{"formula": "P63/mmc AuSn(10-11) on Fm-3m NaI(100)", "xc": "r²SCAN+rVV10", "shortest interatomic distance across the interface [angstrom]": 3.12, "interface dipole (ID) [eV]": 0.584}
{"formula": "Fm-3m Au(111) on F-43m ZnS(111)A", "xc": "r²SCAN+rVV10", "shortest interatomic distance across the interface [angstrom]": 2.33, "interface dipole (ID) [eV]": -0.163}
{"formula": "cubic TaN(100) grown on hexagonal GaN(101̄0)", "xc": "r²SCAN+rVV10", "shortest interatomic distance across the interface [angstrom]": 1.95, "interface dipole (ID) [eV]": -1.12}
{"formula": "cubic FeCo(110) grown on fluorite CaF₂(110)", "xc": "r²SCAN+rVV10", "shortest interatomic distance across the interface [angstrom]": 2.28, "interface dipole (ID) [eV]": 2.54}
{"formula": "body-centered tetragonal In(001) grown on orthorhombic BiVO₄(010)", "xc": "r²SCAN+rVV10", "shortest interatomic distance across the interface [angstrom]": 2.38, "interface dipole (ID) [eV]": -1.00}
{"formula": "Fm-3m Au(100) on Pnma PbCl2(100), fit 3", "xc": "r²SCAN+rVV10", "shortest interatomic distance across the interface [angstrom]": 2.63, "interface dipole (ID) [eV]": -0.262}
{"formula": "Im-3m Fe(110) on Pnma CaSnO3(001), fit 2", "xc": "r²SCAN+rVV10", "shortest interatomic distance across the interface [angstrom]": 1.90, "interface dipole (ID) [eV]": 1.63}
{"formula": "L12 VRh₃(110) grown on cubic CeO₂(110)", "xc": "r²SCAN+rVV10", "shortest interatomic distance across the interface [angstrom]": 1.76, "interface dipole (ID) [eV]": 1.03}
{"formula": "orthorhombic Hf₃AlN(010) grown on cubic C(111), fit 2", "xc": "r²SCAN+rVV10", "shortest interatomic distance across the interface [angstrom]": 2.19}
{"formula": "bcc Mo(110) grown on monoclinic YTaO₄(010)", "xc": "r²SCAN+rVV10", "shortest interatomic distance across the interface [angstrom]": 2.10, "interface dipole (ID) [eV]": 1.12}
{"formula": "hexagonal LaCu₂(0001) grown on cubic SrO(100)", "xc": "r²SCAN+rVV10", "shortest interatomic distance across the interface [angstrom]": 2.05, "interface dipole (ID) [eV]": 2.83}
{"formula": "B2 HoRh(110) grown on cubic Rb₂O(110), fit 2", "xc": "r²SCAN+rVV10", "shortest interatomic distance across the interface [angstrom]": 2.11, "interface dipole (ID) [eV]": 3.22}